Calculated properties

- NaNbTe2 [P63/mmc], gap: HSE06, wavelength: 1064, thickness: 500: an independent-particle absorption spectrum (r²SCAN+rVV10, shifted to HSE06's gap) (remark: on HSE06's gap) absorption coefficient at 1064 nm 2.21 per μm, limiting solar efficiency of a film 500 nm thick 20.2 %, refractive index at 1064 nm 4.62, birefringence at 1064 nm 1.974
- IrTeI [P21/m]: r²SCAN+rVV10 computed least direct gap 0.78 eV
- NaBC4O8 [I-42m]: DFT-HSE06 computed least direct gap 5.64 eV
- NaAgTe [Pnma]: r²SCAN+rVV10 density 5.80 g/cm³, energy above competing phases -31 meV/atom, cohesive energy 2.90 eV/atom
- TlPb₃Se₃S [Pm3̄m]: PBEsol with the coupling to phonons Sommerfeld coefficient γ 9.44 mJ/(mol K²)
- HfTaTe [P4/nmm]: optB86b-vdW net moment 0.00 μB per atom
- KTl2AlF6 [Fm-3m]: DFT-HSE06 computed least direct gap 5.86 eV
- RbTlI₂Br₂ [I4mm]: DFT-r2SCAN static permittivity 12.8
- ThGeP₂N₆ [P1]: DFT-r2SCAN (remark: without LO-TO splitting) top optical phonon 1030 cm⁻¹
- HfGeSi [Cmcm], compare: mixture: RPBE against the same mixture energy in RPBE above the mixture of its competing phases 45 meV per atom
- ordered Rb₀.₅KLi₀.₅SO₄ [P3̄m1]: DFT-r2SCAN electronic permittivity 2.36, lowest optical vibration 70 cm⁻¹, highest vibration at Γ, with the longitudinal shift 1219 cm⁻¹, polar coupling factor 1/ε∞ − 1/ε0 0.345
- Hg2AsP2Br [C2/c]: r²SCAN+rVV10 change of the mean refractive index with pressure 5.02 10⁻³ per GPa, largest stress-optic coefficient 53.09 per TPa, largest acousto-optic figure of merit for longitudinal sound 195.03 10⁻¹⁵ s³/kg, largest Brillouin figure n⁷p²/ρv 907 10⁻⁹ m² s/kg
- PdTlPb₂I [P4/mmm]: r²SCAN+rVV10 density 9.01 g/cm³, energy above competing phases 284 meV/atom, cohesive energy 3.03 eV/atom, states at Fermi level 0.62 per eV per atom
- Sr₈H₈I₅Br₃ [P4mm]: G0W0 with spin-orbit coupling computed band gap 5.36 eV
- BiGaAlTe₂ [P3m1], temperature: 300: Boltzmann equation in PET-MAD (on a structure that the potential relaxed and DFT didn't) mean lattice thermal conductivity at 300 K by the Boltzmann equation in a learned potential 5.90 W/(m K), lattice thermal conductivity in its best direction at 300 K by the Boltzmann equation in a learned potential 8.80 W/(m K), lattice thermal conductivity in its worst direction at 300 K by the Boltzmann equation in a learned potential 0.10 W/(m K), ratio of the best direction's lattice thermal conductivity to the worst's at 300 K by the Boltzmann equation in a learned potential 63.71, mean lattice thermal conductivity with one isotope of each element at 300 K by the Boltzmann equation in a learned potential 6.30 W/(m K), mean width of the phonons, as a share of their frequency, at 300 K by the Boltzmann equation in a learned potential 1.1 %
- arsenopyrite-type RuSbTe: DFT-HSE06 computed least direct gap 1.27 eV, computed band gap with spin-orbit coupling 1.09 eV [lab value: band gap 0.5 eV (thermal gap, from data above 500 K, resistivity vs temperature), band gap 0.5 eV]
- tetragonal inverse spinel Zn₂GeO₄: DFT-r2SCAN mean electron mass 0.27 electron masses
- TiAs2O7 [C2/c]: Boltzmann equation in r²SCAN share of the lattice thermal conductivity that is tunnelling between modes at 300 K by the Boltzmann equation in r2SCAN 7 %, mean lattice thermal conductivity at 300 K by the Boltzmann equation in r2SCAN 6.59 W/(m K), ratio of the best direction's lattice thermal conductivity to the worst's at 300 K by the Boltzmann equation in r2SCAN 1.45, lattice thermal conductivity in its worst direction at 300 K by the Boltzmann equation in r2SCAN 5.63 W/(m K), mean width of the phonons, as a share of their frequency, at 300 K by the Boltzmann equation in r2SCAN 1.7 %, lattice thermal conductivity in r2SCAN at 300 K in grains of 20 nm 3.0 W/(m K)
- NaCu₂NbS₄ [P4̄2m]: r²SCAN+rVV10 lowest optical vibration at Γ 73 cm⁻¹, highest vibration at Γ, with the longitudinal shift 446 cm⁻¹
- 1T'-TaTe₂: r²SCAN+rVV10 energy of formation -0.43 eV per atom
- RhSBr [Pmmn]: DFT-HSE06 computed band gap 0.80 eV
- Tl₂SnCl₆ [Fm3̄m]: r²SCAN+rVV10 (remark: without LO-TO splitting) top optical phonon 320 cm⁻¹
- ThOTe [P4/nmm]: r²SCAN+rVV10 density 9.58 g/cm³, energy above competing phases -97 meV/atom, cohesive energy 6.86 eV/atom [lab value: density 9.72 g/cm³ (PbFCl type, X-ray density, X-ray diffraction)]
- K3(BH4)Cl2 [I-4m2]: r²SCAN+rVV10 net moment 0.00 μB per atom
- LaRhGe₃ [I4mm]: DFT-r2SCAN volume 19.9 Å³ per atom
- YBe₄Al₄P₈ [P3̄m1]: DFT-r2SCAN density 2.61 g/cm³, energy above competing phases 69 meV/atom, cohesive energy 4.22 eV/atom, states at Fermi level 0.15 per eV per atom
- CsSnBr₃ [Imma]: r²SCAN+rVV10 net moment 0.00 μB per atom
- AgGeTaO₅ [C2/c]: DFT-r2SCAN density 6.97 g/cm³, cohesive energy 5.68 eV/atom
- Zr₁₀Sb₆I [P3̄1m]: r²SCAN+rVV10 computed band gap 0.00 eV
- WAl₄ [Cm]: DFT-r2SCAN spin polarisation of the current, negative for the minority spin 0.0 %, lowest plasma frequency of any direction 1.32 eV, highest plasma frequency of any direction 3.02 eV, resistivity times mean free path 34.5 10⁻¹⁶ Ω m², resistivity times mean free path, along the best axis 20.3 10⁻¹⁶ Ω m², resistivity times mean free path, along the worst axis 73.9 10⁻¹⁶ Ω m²
- ZrRhSb [P63mc]: DFT-r2SCAN computed band gap 0.00 eV
- TlInI₂ [Amm2]: r²SCAN+rVV10 density 6.34 g/cm³, energy above competing phases 0 meV/atom, cohesive energy 2.58 eV/atom